Within r2SCAN+U, Ba<sub>3</sub>CoO<sub>9</sub>Sb<sub>2</sub> in P-3m1, #164 is found to have an rms vibrational amplitude of barium in the c direction at 298 K of 0.072 Å, an rms vibrational amplitude of barium in a direction perpendicular to c at 298 K of 0.072 Å, an rms vibrational amplitude of cobalt in the c direction at 298 K of 0.071 Å, an rms vibrational amplitude of cobalt in a direction perpendicular to c at 298 K of 0.068 Å, an rms vibrational amplitude of antimony in the c direction at 298 K of 0.050 Å and an rms vibrational amplitude of antimony in a direction perpendicular to c at 298 K of 0.051 Å.
P-type conduction in As<sub>4</sub>BrKO<sub>6</sub> in P6/mmm, #191 was studied in r2SCAN + spin-orbit coupling, where its absolute Seebeck coefficient S(T = 300 K) at doping level N = 1e+18 cm⁻³ equals 621 uV/K, its absolute Seebeck coefficient S(T = 300 K) at doping level N = 1e+19 cm⁻³ equals 424 uV/K, its absolute Seebeck coefficient S(T = 300 K) at doping level N = 1e+20 cm⁻³ equals 232 uV/K and its absolute Seebeck coefficient S(T = 300 K) at doping level N = 1e+21 cm⁻³ equals 75 uV/K.